At the DFT-HSE06 level, NaAlGeO₄ (space group Pnma) shows a magnetic moment of 0.00 μB per atom.